## orthorhombic InPtMgCa [Cmc2$_1$]
r2SCAN results
electrons per atom (filled shells, Pt 5d): 9.3
band centre from the Fermi level (filled shells, Pt 5d): -3.26 eV
electrons per atom (filled shells, In 5s): 1.5
band centre from the Fermi level (filled shells, In 5s): -5.71 eV
electrons per atom (filled shells, In 5p): 3.0
band centre from the Fermi level (filled shells, In 5p): -2.38 eV

## orthorhombic Al$_{10}$Ir$_2$Sr [Cmcm]
r2SCAN results
electrons per atom (filled shells, Ir 5d): 8.2
band centre from the Fermi level (filled shells, Ir 5d): -3.91 eV
electrons per atom (filled shells, Al 3p): 2.2
band centre from the Fermi level (filled shells, Al 3p): -4.31 eV

## monoclinic potassium hexachlorotellurate
r²SCAN+rVV10 results
electrons per atom (filled shells, K 3p): 6.0
band centre from the valence band top (filled shells, K 3p): -12.09 eV
electrons per atom (filled shells, Te 5s): 2.0
band centre from the valence band top (filled shells, Te 5s): -10.48 eV
electrons per atom (filled shells, Te 5p): 2.6
electrons per atom (filled shells, Cl 3p): 5.5

## tetragonal NiLaSi$_3$ [I4mm]
r2SCAN results
electrons per atom (filled shells, La 5d): 2.4
band centre from the Fermi level (filled shells, La 5d): -3.72 eV
electrons per atom (filled shells, La 4f): 0.3
band centre from the Fermi level (filled shells, La 4f): -2.01 eV
electrons per atom (filled shells, Ni 3d): 8.9
band centre from the Fermi level (filled shells, Ni 3d): -2.79 eV

## orthorhombic In$_2$Pd$_3$La [Pnma]
r2SCAN results
electrons per atom (filled shells, La 5d): 2.1
band centre from the Fermi level (filled shells, La 5d): -2.69 eV
electrons per atom (filled shells, La 4f): 0.2
band centre from the Fermi level (filled shells, La 4f): -2.23 eV
electrons per atom (filled shells, Pd 4d): 9.3
band centre from the Fermi level (filled shells, Pd 4d): -3.10 eV

## EuTeO4 [P2]
r2SCAN results
electrons per atom (filled shells, Te 5p): 1.4
band centre from the Fermi level (filled shells, Te 5p): -6.65 eV
electrons per atom (filled shells, O 2p): 4.9
band centre from the Fermi level (filled shells, O 2p): -4.00 eV

## monoclinic C$_3$H$_4$N$_4$Na$_2$O$_7$ [C2/c]
r²SCAN+rVV10 results
electrons per atom (filled shells, C 2p): 2.1
band centre from the valence band top (filled shells, C 2p): -4.92 eV
electrons per atom (filled shells, O 2p): 4.7
band centre from the valence band top (filled shells, O 2p): -3.82 eV
electrons per atom (filled shells, N 2p): 2.6
band centre from the valence band top (filled shells, N 2p): -5.80 eV

## tetragonal SnRh$_5$Mg$_2$Si$_2$ [P4/mbm]
r2SCAN results
electrons per atom (filled shells, Si 3p): 2.8
band centre from the Fermi level (filled shells, Si 3p): -4.74 eV